DFT results

With LAK with a full core hole on r2SCAN geometries, we obtain for an O atom (neighbours Ga at 1.83 Å (which has 4 O), Ga at 1.92 Å (4 O), In at 2.28 Å (4 O); 2.8 Å from the defect) at an O vacancy (charge 0; the missing O was bonded to 2 In and 2 Ga; nearest metals In at 1.6 Å, Ga at 2.0 Å, Ga at 2.4 Å, In at 2.6 Å and Zn at 2.9 Å) in amorphous InGaZnO4 (1 eV broadening, energy scale calibrated to ZnO's measured peak) (remark: such values missed their lab check; a learned potential made the glass) an O K-edge absorption onset at a cross section of 0.25 Mb of 531.15 eV, an O K-edge XAS centroid (528–548 eV) of 538.59 eV, an energy position of peak 1 of 3 in the O K-edge X-ray absorption near-edge structure of 533.3 eV, an energy position of oxygen K-edge XANES peak 2 of 3 of 536.8 eV and a position of the 3rd of 3 oxygen K-edge X-ray absorption peaks of 540.9 eV.